Simulation summary

amorphous SiO2 surface model (OH coverage = 4.1 nm⁻²), band of the symmetric N-C stretch of CH3 bonded to N (one mode per cell) at the reacting site before the step O-H* + (O)2Hf(C5H5)(NMe2)* → (O)3Hf(C5H5)* + HNMe2 (earlier: HfCp(NMe2)3 binds at O-H and loses NMe2 as HNMe2, then the grafted group loses NMe2 as HNMe2 to another O-H), 1.5 nm² per periodic cell by rev-vdW-DF2 (remark: one small patch, and a learned potential made the glass) → mean bond length ⟨r⟩ of the stretching bonds 1.459 angstrom